DFT results

wurtzite AlP (No. 186), ε_biax = +1.6% in the (0001) plane
functional: DFT-r2SCAN
energy relative to the unstrained structure: 6.578 meV per atom
average in-plane stress (tensile positive): 3.151 GPa

BaPb2V6O18 (No. 5), shear strain of +3% between the [001] and [010] directions
functional: DFT-r2SCAN
energy relative to the unstrained structure: 0.905 meV per atom
shearing stress: 0.641 GPa

B1 ZnO, -0.75% strain applied along the [001] axis
functional: DFT (LDA)
energy relative to the unstrained structure: 0.273 meV per atom
uniaxial stress (tension positive): -1.203 GPa

graphite (C) (P63/mmc), +2% uniaxial strain along [1-100]
functional: rVV10
energy relative to the unstrained structure: 10.39 meV per atom
uniaxial stress (tension positive): 19.53 GPa

AlBiSe (No. 11), +1.2% strain applied along the [010] axis
functional: r²SCAN+D3(BJ)
energy relative to the unstrained structure: 0.848 meV per atom
uniaxial stress (tension positive): 0.763 GPa

chalcopyrite MgSiAs2 (I-42d), +3% biaxial strain in the (001) plane
functional: DFT-PBEsol
energy relative to the unstrained structure: 7.326 meV per atom
average in-plane stress (tensile positive): 1.637 GPa

Y2ScInN4 (No. 99), ε_biax = +2% in the (001) plane
functional: DFT-r2SCAN
energy relative to the unstrained structure: 9.945 meV per atom
average in-plane stress (tensile positive): 5.887 GPa

SnGe5 (No. 44), ε_biax = +1.5% in the (010) plane
functional: PET-MAD-S 1.6 (machine-learned potential)
energy relative to the unstrained structure: 3.701 meV per atom
average in-plane stress (tensile positive): 1.613 GPa

B2 CoSi, ε_biax = -2.25% in the (001) plane
functional: PET-OMat-S (machine-learned potential)
energy relative to the unstrained structure: 0.004 meV per atom
average in-plane stress (tensile positive): 0.164 GPa

zinc-blende AlAs, ε_biax = +1.5% in the (110) plane
functional: PET-OMat-S (machine-learned potential)
energy relative to the unstrained structure: 4.758 meV per atom
average in-plane stress (tensile positive): 2.117 GPa

Sc2InN3 (No. 164), +1% [0001] uniaxial strain, lateral dimensions fixed
functional: DFT-PBEsol
energy relative to the unstrained structure: 1.266 meV per atom
uniaxial stress (tension positive): 3.797 GPa

ZnIn2SnN4 (I-4), +6.75% shear strain between [100] and [001]
functional: DFT-PBEsol
energy relative to the unstrained structure: 18.02 meV per atom
shearing stress: 5.960 GPa

tetradymite-type Sb2SeTe2, shear strain of +4.5% between the [1-100] and [0001] directions
functional: r²SCAN+D3(BJ)
energy relative to the unstrained structure: 2.675 meV per atom
shearing stress: 0.527 GPa

3R-MoS2 (No. 160), -2% strain applied along the [1-100] axis
functional: GFN1-xTB (tight binding)
remark: doubtful: it relaxed to a cell whose proportions differ from the given one's by over 8%
energy relative to the unstrained structure: 3.185 meV per atom
uniaxial stress (tension positive): -2.895 GPa

AgCuGa2O4 (No. 187), ε_biax = -3.6% in the (0001) plane
functional: DFT-PBEsol
energy relative to the unstrained structure: 29.90 meV per atom
average in-plane stress (tensile positive): -12.52 GPa

Li2O (No. 136), ε_biax = -1.2% in the (110) plane
functional: DFT-PBEsol
energy relative to the unstrained structure: 2.189 meV per atom
average in-plane stress (tensile positive): -2.557 GPa

C-type Lu2Si2O7, ε_biax = -3% in the (100) plane
functional: DFT-PBEsol
energy relative to the unstrained structure: 14.51 meV per atom
average in-plane stress (tensile positive): -6.224 GPa

I8BrCl3 (No. 1), (100) biaxial strain, ε∥ = -2.25%, ε⊥ = 0
functional: r²SCAN+D3(BJ)
energy relative to the unstrained structure: 2.771 meV per atom
average in-plane stress (tensile positive): -0.532 GPa

CdZn3Se2Te2 (No. 6), ε_biax = -1.2% in the (010) plane
functional: Stillinger-Weber (force field)
energy relative to the unstrained structure: 2.722 meV per atom
average in-plane stress (tensile positive): -1.362 GPa

2H-ZnS, ε_biax = -1% in the (10-10) plane
functional: vdW-DF2
energy relative to the unstrained structure: 1.690 meV per atom
average in-plane stress (tensile positive): -1.178 GPa

In3Al2P2Sb3 (No. 160), (0001) biaxial strain, ε∥ = +3%, ε⊥ = 0
functional: GAM
energy relative to the unstrained structure: 16.60 meV per atom
average in-plane stress (tensile positive): 2.775 GPa

SrBeSbH (No. 156), +3% strain applied along the [0001] axis
functional: DFT-r2SCAN
energy relative to the unstrained structure: 3.994 meV per atom
uniaxial stress (tension positive): 2.227 GPa

antiperovskite Sr3NSb (No. 221), ε_biax = -3% in the (001) plane
functional: GAM
energy relative to the unstrained structure: 18.88 meV per atom
average in-plane stress (tensile positive): -3.310 GPa

CoPdGe4 (No. 166), (0001) biaxial strain, ε∥ = -3%, ε⊥ = 0
functional: PET-OMat-S (machine-learned potential)
remark: doubtful: it relaxed to a cell whose proportions differ from the given one's by over 8%
energy relative to the unstrained structure: 24.59 meV per atom
average in-plane stress (tensile positive): -8.167 GPa